Simulation summary

Q: What does HSE06 give for F on O's site next to a vacancy of O in monoclinic HfO2 (P21/c) (on the O site with 4 Hf neighbours at a mean 2.20 Å and the O site with 3 Hf neighbours at a mean 2.08 Å, net spin 0 μB at charge +1 and 1 μB at charge 0) (remark: the host also self-traps holes; such energies were too low in their lab check)?
A: The classical (Franck-Condon) emission energy for radiative hole capture at charge 0 is 4.15 eV.